Computed values

Compound; System; Method; ⁶⁹Ga quadrupole coupling constant [MHz]; net spin within the atom's Voronoi cell [electrons]
wurtzite gallium(III) nitride; nearest-neighbor Be(Ga)–Zn(Ga) pair, charge -1, spin 1/2, about C1 symmetry, nucleus: Ga with 4 N at 1.93 to 1.96 Å, 1.96 Å from the atom with the most spin; PBEsol on HSE06 geometries; 5.88; 0.000